Simulation summary

elementary step CHC* + * → C2* + H* on Cu(111) by rev-vdW-DF2 (remark: not checked against measurements) → reaction energy E_rxn, non-interacting separate adsorbates 0.56 eV
amorphous HfO2 with 6.7 OH/nm², reaction O-H* + HfCp2Me2 → O-Hf(C5H5)2Me* + CH4 (HfCp2Me2 = bis(cyclopentadienyl)dimethylhafnium) at a full inhibitor layer of acetylacetone (enol) (bound by Hacac + OH* → C5H7O2* + H2O; 3.3 per nm²), 1.19 nm² cell by optB88-vdW//r2SCAN+rVV10 (remark: not checked against measurements; a spectator ligand has slipped on or left its metal; a surface atom is drawn up, over an unknown barrier; one patch of a glass that a learned potential made) → energy change of reaction from isolated reactants to adsorbed products -0.39 eV
surface decomposition of SiH2Br* to SiH2* + Br* on the Si termination of TiSi2(111) in the C54 phase by rev-vdW-DF2 (remark: not checked against measurements) → reaction energy E_rxn, non-interacting separate adsorbates -0.08 eV
CH3CH2OH(ads) → CH3CH2O(ads) + H(ads) on Rh(111) at a Cl precoverage of 6.0 nm⁻², 1.01 nm² cell by rev-vdW-DF2 (remark: not checked against measurements) → reaction energy E_rxn, non-interacting separate adsorbates 0.41 eV
Si(001)-(2×1):Cl at an in-plane strain of +1.5%, reaction Sn (second layer) + Si (top layer) → Sn (top layer) + Si (second layer) (direct exchange between the top two layers; the two bonded atoms swap places directly, with no adatom or vacancy to help), 2.44 nm² cell by rev-vdW-DF2//r2SCAN+rVV10 (remark: not checked against measurements) → net energy change on reaction, ΔE 0.04 eV
Al2O3 glass, reaction Al-O + H2O → Al-OH + H-O of one molecule with one Al-O bond, at one 1.72 Å bond picked for a low transition state, with the attacked Al bonded to 4 O, and the leaving O to 3 Al at angles of 127° and 148° to the bond by PBE0-D3(BJ) on r2SCAN+rVV10 geometries (remark: the same calculation in r2SCAN+rVV10 missed its lab check on reaction energies; a learned potential made the glass; other bonds change too; the search is unsure in glasses with a metal; the attacked bond doesn't fully break; includes a lasting rearrangement of the glass) → reaction energy ΔE referenced to the isolated molecule and the bare glass, negative if favorable -1.01 eV
surface step CH2OH(ads) → CHOH(ads) + H(ads) on CsCl-structured RuSi(110) with mixed Ru/Si termination by RPBE//rev-vdW-DF2 (remark: not checked against measurements) → reaction energy E_rxn, non-interacting separate adsorbates 0.04 eV
the reaction SiHN(C(CH3)(NCH3))(CH3)* → SiN(C(CH3)(NCH3))(CH3)* + H* on Si-terminated IrSi(011) (axes b < a < c) by RPBE//rev-vdW-DF2 (remark: not checked against measurements) → reaction energy E_rxn, non-interacting separate adsorbates -0.25 eV
Si(100)-(2×1), with one H on each dimer atom, carrying the product of Mo(CO)6 → Mo(CO)5* + CO, reaction Mo(CO)5* + H2 → Mo(CO)4(H2)* + CO, 1.18 nm² cell by rev-vdW-DF2//r2SCAN+rVV10 (remark: not checked against measurements) → energy change of reaction from isolated reactants to adsorbed products 1.03 eV, overall reaction energy, separated reactants to separated products 1.13 eV, desorption energy E_des of the gas-phase product 0.10 eV
TiN (100), bare, reaction Ru(tmm)(CO)3 → Ru(tmm)(CO)2* + CO* (Ru(tmm)(CO)3 = tricarbonyl(trimethylenemethane)ruthenium) at a full inhibitor layer of trichloro(propyl)silane (bound by Si(nPr)Cl3 → SiC3H7Cl2* + Cl*; 1.7 per nm²), 1.78 nm² cell by r2SCAN+rVV10 (remark: not checked against measurements) → energy change of reaction from isolated reactants to adsorbed products -0.60 eV
the reaction Si2H6* + F* → SiH3SiH2* + HF* on Si-terminated hexagonal MoSi2(10-11) by RPBE//rev-vdW-DF2 (remark: not checked against measurements; a bond is so stretched that an adsorbate may be little more than its pieces) → reaction energy E_rxn, non-interacting separate adsorbates 0.57 eV
organosilicate glass (SiCOH) with two methyl groups to three Si (modelled as Si27C18O45H54), reaction Si-CH3 + CH3OH → Si-OCH3 + CH4 of one molecule with one Si-CH3 bond, at one 1.83 Å bond picked for a low transition state, with the attacked Si bonded to 3 O and 1 C, and the leaving C to 3 H and 1 Si at angles of 111°, 111° and 111° to the bond by rev-vdW-DF2 on r2SCAN+rVV10 geometries (remark: the same calculation in r2SCAN+rVV10 missed its lab check on reaction energies; the glass is a bond-switching model) → net reaction energy (zero at infinitely separated molecule and glass, byproduct evolved as free gas, exothermic negative) -1.12 eV
Ru(CH3C(O)CHC(CH2)O)(acac)* → Ru(acac)* + CH3C(O)CHC(CH2)O* on the Ru(0001) surface, acac: acetylacetonate by r2SCAN+rVV10//rev-vdW-DF2 (remark: this method puts whole depositions too far uphill) → reaction energy E_rxn, non-interacting separate adsorbates 0.42 eV
amorphous SiO2 with 4.1 OH/nm², reaction OH* + FC6H4NH2 → C6H5FN* + H2O, 1.45 nm² cell by optB88-vdW//r2SCAN+rVV10 (remark: not checked against measurements; one patch of a glass that a learned potential made; the slab has a lower form) → energy change of reaction from isolated reactants to adsorbed products -0.57 eV, overall reaction energy, separated reactants to separated products -0.06 eV, desorption energy E_des of the gas-phase product 0.51 eV
the reaction Al(CH3CH(CH2)CH3)2(iPr-amd)* → Al(CH3CH(CH2)CH3)(iPr-amd)* + CH3CH(CH2)CH3* on Al/Ni-terminated NiAl(110), iPr-amd: N,N'-diisopropylacetamidinate by r2SCAN+rVV10//rev-vdW-DF2 (remark: this method puts whole depositions too far uphill) → reaction energy E_rxn, non-interacting separate adsorbates -0.58 eV
amorphous TiO2 with 4.1 OH/nm², reaction O-H* + Ru(tmm)(CO)3 → O-Ru(CO)3(tmm·H)* (Ru(tmm)(CO)3 = tricarbonyl(trimethylenemethane)ruthenium) at a full inhibitor layer of pyridine (bound by pyridine + H* → C5H6N*; 1.4 per nm²), 1.46 nm² cell by ωB97M-V//r2SCAN+rVV10 (remark: not checked against measurements; one patch of a glass that a learned potential made; the reference layer relaxed to a lower form) → energy change of reaction from isolated reactants to adsorbed products -0.57 eV
reaction Hf(N(CH3)2)(NH3)* → Hf(HN(CH3)2)(NH2)* on Hf/N-terminated HfN(100) by rev-vdW-DF2 (remark: this method puts whole depositions too far uphill; the program warned about an electronic state) → reaction energy E_rxn, non-interacting separate adsorbates -0.10 eV
InGaZnO4 glass, reaction Ga-O + HF → Ga-F + H-O of one molecule with one Ga-O bond, at one 1.84 Å bond picked for a low transition state, with the attacked Ga bonded to 4 O, and the leaving O to 3 Ga at angles of 114° and 152° to the bond by r2SCAN on r2SCAN+rVV10 geometries (remark: the same calculation in r2SCAN+rVV10 missed its lab check on reaction energies; a learned potential made the glass; other bonds change too; the search is unsure in glasses with a metal; the molecule falls apart with no barrier; the attacked bond doesn't fully break) → reaction energy ΔE referenced to the isolated molecule and the bare glass, negative if favorable -0.65 eV
elementary step AlHF* → AlH* + F* at the Al/Ir-terminated (110) surface of IrAl by r2SCAN+rVV10//rev-vdW-DF2 (remark: this method puts whole depositions too far uphill; a bond is so stretched that an adsorbate may be little more than its pieces) → reaction energy E_rxn, non-interacting separate adsorbates 1.83 eV
SiCl3I_ads → SiCl3_ads + I_ads on silicon-terminated tetragonal WSi2(112) by rev-vdW-DF2 (remark: not checked against measurements) → reaction energy E_rxn, non-interacting separate adsorbates -1.65 eV
the reaction CHCH(C)O* → CHCHO* + C* on Mo(111) by rev-vdW-DF2 (remark: not checked against measurements) → reaction energy E_rxn, non-interacting separate adsorbates 0.22 eV
the reaction Al(N(CH3)2)3F* → Al(N(CH3)2)3* + F* on Al-terminated Al3Ta(110) by optB88-vdW//rev-vdW-DF2 (remark: this method puts whole depositions too far uphill) → reaction energy E_rxn, non-interacting separate adsorbates -0.04 eV
CH3CHC* dissociation to CH2CHC* + H* over ε-TaN(10-11) with N termination by rev-vdW-DF2 (remark: not checked against measurements) → reaction energy E_rxn, non-interacting separate adsorbates -0.76 eV
bare W(110), reaction MoCl5 → MoCl4* + Cl* at a full inhibitor layer of benzaldehyde (bound by benzaldehyde → C7H5O* + ½ H2; 2.0 per nm²), less one molecule per cell,, 1.48 nm² cell by rev-vdW-DF2//r2SCAN+rVV10 (remark: not checked against measurements) → energy change of reaction from isolated reactants to adsorbed products -6.14 eV
a-Si3N4 with 4.3 NH2/nm² and 4.3 NH/nm², reaction N-H* + SiH3Cl → N-SiH3* + HCl, 1.16 nm² cell by HSE06-D3(BJ)//r2SCAN+rVV10 (remark: not checked against measurements; its edge-sharing tetrahedra may be unusually reactive; one patch of a glass that a learned potential made; the slab has a lower form) → overall reaction energy, separated reactants to separated products 0.09 eV
Al(N(CH3)2)2* + TiCl4* → Al(N(CH3)2)2Cl* + TiCl3* on the Al-terminated Al3Ti(110) surface by optB88-vdW//rev-vdW-DF2 (remark: this method puts whole depositions too far uphill) → reaction energy E_rxn, non-interacting separate adsorbates 0.04 eV
the reaction Rh(CH2CHCH2)3* → Rh(CH2CHCH2)2* + CH2CHCH2* on Al/Rh-terminated RhAl(110) by optB88-vdW//rev-vdW-DF2 (remark: this method puts whole depositions too far uphill) → reaction energy E_rxn, non-interacting separate adsorbates -2.25 eV
surface decomposition of CH3CHCH2* to CH2CHCH2* + H* on the Si termination of CoSi2(111) by r2SCAN+rVV10//rev-vdW-DF2 (remark: not checked against measurements) → reaction energy E_rxn, non-interacting separate adsorbates -0.23 eV
reaction Ti(CH3)(Cp)* → Ti(CH3)* + (Cp)* on Si-terminated TiSi(210) (axes b < c < a) by rev-vdW-DF2 (remark: this method puts whole depositions too far uphill) → reaction energy E_rxn, non-interacting separate adsorbates 1.45 eV
clean InN(10-10), reaction Si (adatom) + In (top layer) → Si (top layer) + In (adatom) (an adatom's exchange into the top layer), 1.61 nm² cell by RPBE//r2SCAN+rVV10 (remark: not checked against measurements; a carrier lies partly on the slab's underside) → net energy change on reaction, ΔE -2.93 eV
the reaction cyclo[CCCH2CH2CHCCH2CH]* → CCH2CH2CHCCH2CHC* on Ir(211) by RPBE//rev-vdW-DF2 (remark: not checked against measurements) → reaction energy E_rxn, non-interacting separate adsorbates -0.01 eV
RuAl(110) with 4.0 Cl per nm² on its terrace, etch step *AlCl2 + *Cl → AlCl3(g) (the Al is an adatom, and takes Cl from the terrace), 1.00 nm² cell by r2SCAN+rVV10 (remark: not checked against measurements; its electronic state is in doubt; r2SCAN+rVV10's magnetism here may be an artefact) → ΔE to the separated products 2.51 eV, surface reaction energy before product desorption 0.14 eV, E_rxn to the adsorbed product (lowest-energy configuration found) -0.07 eV